Simulation summary

Crystal & Space group & Method & Result \\
\hline
Co4 Cu3 Ni6 Pt1 & P1 & DFT (PBEsol) & ρ$_{calc}$ 10.53 g/cm³; mean nearest-neighbour (NN) spacing 2.438 Å; a 4.316 Å; b 6.582 Å; cell parameter along the c axis 6.596 Å; mean separation ⟨d⟩ between platinum and its 12 closest neighbors 2.524 Å \\
ordered VNi$_{4}$Al$_{0.5}$Ga$_{0.5}$ & P-1 & DFT (r2SCAN) & ρ$_{calc}$ 8.241 g/cm³; mean nearest-neighbour (NN) spacing 2.461 Å; a 4.406 Å; b 5.158 Å; cell parameter along the c axis 6.503 Å; mean separation ⟨d⟩ between aluminum and its 12 closest neighbors 2.514 Å \\
Co5 Nb6 Rh1 & C2/m & DFT (r2SCAN) & ρ$_{calc}$ 9.297 g/cm³; mean nearest-neighbour (NN) spacing 2.608 Å; a 9.382 Å; b 5.520 Å; cell parameter along the c axis 7.167 Å; interaxial angle β in the conventional cell 113.2 ° \\
C8N4H24BrCl & P21 & DFT (r2SCAN) & ρ$_{calc}$ 1.433 g/cm³; mean nearest-neighbour (NN) spacing 1.135 Å; a 5.922 Å; b 12.46 Å; cell parameter along the c axis 9.301 Å; interaxial angle β in the conventional cell 100.0 ° \\